Fr3CoO3(O2) in Ima2; r2SCAN+U; mean atomic volume: 28.1 Å3/atom
tetragonal Y2BiO4Cl in #99; HSE06+D3; theoretical minimum direct band gap: 3.41 eV; mass density: 6.38 g/cm³; energy relative to the most stable decomposition products: 53 meV atom⁻¹
HfPdGa in P-62c; DFT-r2SCAN; E_f: -0.75 eV per atom
monoclinic Li2MnCrO4 in #15; DFT-HSE06; E_f: -2.18 eV per atom
MgNi4P2 in P42/mnm; r2SCAN+rVV10; mass density: 6.38 g/cm³; E_coh per atom: 4.65 eV per atom; DOS at the Fermi level: 0.457 per eV per atom
monoclinic Sn2SeS3 in #6; r2SCAN+rVV10; energy of exfoliation: 16.1 meV Å⁻²
cubic NaBaTiNbO6 in #216; DFT-r2SCAN; total magnetic moment per atom: 0.00 μB per atom
tetragonal YHf2Ir3 in #123; DFT-r2SCAN; total magnetic moment per atom: 0.00 μB per atom
hexagonal LaNi3In2 in #191; DFT-r2SCAN; mean atomic volume: 18.0 Å3/atom
hexagonal Th7Os3 in #186; DFT-r2SCAN; mean atomic volume: 27.6 Å3/atom
rhombohedral Fe2CrVO6 in #146; DFT-r2SCAN; max. atomic moment: 3.75 μB; energy of the lowest non-ferromagnetic order relative to the ferromagnetic state: -210 meV per magnetic atom
tetragonal ZnTc2S4 in #119; DFT-r2SCAN; mean atomic volume: 17.6 Å3/atom
BiPtI in F-43m; r2SCAN+rVV10; mean atomic volume: 31.8 Å3/atom
Bi3O3(OH)S in Cmc21, species: O2; r2SCAN+rVV10; exothermicity of the O2 uptake reaction: 4.22 eV per molecule; gravimetric O2 uptake in the first step: 1.0 %
KLaO2 in R-3m; DFT-r2SCAN; theoretical minimum direct band gap: 4.24 eV
cubic TaRe in #221; DFT-r2SCAN; mass density: 18.84 g/cm³; E_coh per atom: 8.26 eV per atom; DOS at the Fermi level: 0.21 per eV per atom